Calculated properties

Crystal & Symmetry & Method & Elastic stiffness C11 [GPa] & Elastic stiffness C12 [GPa] & Elastic stiffness C13 [GPa] & Elastic stiffness C33 [GPa] & Elastic stiffness C44 [GPa] & Elastic stiffness C66 [GPa] \\
\hline
Sc$_{3}$MgIn$_{4}$ & I4/mmm, no. 139 & r²SCAN & 120 & 31.3 & 47.3 & 116 & 48.0 & 47.4 \\